Computed values

| Formula | Symmetry | Functional | D_calc [g/cm³] | Signed distance to the hull of all other phases (positive above) [meV per atom] | Cohesive energy per atom [eV atom⁻¹] | Density of states at the Fermi level [per eV per atom] | experimental value |
|---|---|---|---|---|---|---|---|
| Sr2Ti2Sb2OF2 | I4/mmm, tetragonal | DFT-r2SCAN | 5.31 | -49 | 5.00 | 0.02 | - |
| Ta4Co4Si7 | I4/mmm, tetragonal | DFT-r2SCAN | 10.05 | -4 | 6.11 | 0.43 | - |
| V3GaC2 | P63/mmc, hexagonal | DFT-r2SCAN | 6.31 | -4 | 5.95 | 0.57 | - |
| CrB-type yttrium monosilicide | - | DFT-r2SCAN | 4.47 | -77 | 5.29 | 0.48 | density = 4.53 g/cm³ (X-ray) |